{"compound": "BiNd2", "space_group": "I4/mmm", "method": "r2SCAN+rVV10", "formation energy [eV per atom]": -0.9}
{"compound": "In2PS", "space_group": "P-6m2", "method": "r²SCAN", "formation energy [eV per atom]": -0.3}
{"compound": "GaGe2P", "space_group": "I-42d", "method": "r²SCAN", "formation energy [eV per atom]": -0.1}
{"compound": "PaInO3", "space_group": "R3m", "system": "spin-unpolarized", "method": "r2SCANh", "formation energy [eV per atom]": -2.9}
{"compound": "Ca7Si16O39", "space_group": "R-3", "method": "r²SCAN", "formation energy [eV per atom]": -3.1}
{"compound": "BiAgO2", "space_group": "Pca2_1", "method": "optB86b-vdW", "formation energy [eV per atom]": -0.9}
{"compound": "Cr19NdO48", "space_group": "P1", "method": "r2SCAN+U", "formation energy [eV per atom]": -1.9}
{"compound": "GaMg2SbN4", "space_group": "I-42m", "method": "r²SCAN", "formation energy [eV per atom]": -0.5}
{"compound": "PdKSe2", "space_group": "R-3m", "method": "r²SCAN", "formation energy [eV per atom]": -0.7}
{"compound": "BeZnS2", "space_group": "I-42d", "method": "HSE06", "formation energy [eV per atom]": -1.1}
{"compound": "Mo2O5F2", "space_group": "Cm", "method": "r2SCAN+rVV10", "formation energy [eV per atom]": -2.2}
{"compound": "BiY3Sb2", "space_group": "Immm", "method": "r²SCAN", "formation energy [eV per atom]": -1.3}
{"compound": "V2TiO6", "space_group": "Amm2", "method": "HSEsol", "formation energy [eV per atom]": -2.8}
{"compound": "CaCo2O4", "space_group": "P21/m", "method": "r2SCAN+rVV10", "formation energy [eV per atom]": -2.0}
{"compound": "InBiTl2Se4", "space_group": "R-3m", "method": "r²SCAN", "formation energy [eV per atom]": -0.6}
{"compound": "TlRa", "space_group": "Cmcm", "method": "r²SCAN", "formation energy [eV per atom]": -0.4}
{"compound": "YLiRb2Cl6", "space_group": "Fm-3m", "method": "r2SCAN+rVV10", "formation energy [eV per atom]": -2.5}
{"compound": "Na4Zn3(AsO4)3Cl", "space_group": "P-43n", "method": "r²SCAN", "formation energy [eV per atom]": -1.7}
{"compound": "C14 Be2Mo", "space_group": "P6_3/mmc", "method": "PBEsol", "formation energy [eV per atom]": -0.3}
{"compound": "ordered Ga0.5Al0.5Sb0.75As0.25", "space_group": "C2", "method": "r2SCANh", "formation energy [eV per atom]": -0.3}
{"compound": "Al2VO5", "space_group": "C2/c", "method": "r²SCAN", "formation energy [eV per atom]": -3.0}
{"compound": "K2V4O13Te", "space_group": "P1", "method": "HSEsol", "formation energy [eV per atom]": -2.2}
{"compound": "VNiAgO4", "space_group": "Pnma", "method": "r2SCAN+U", "formation energy [eV per atom]": -1.6}
{"compound": "PtSiS", "space_group": "P2_13", "method": "r2SCAN+rVV10", "formation energy [eV per atom]": -0.8}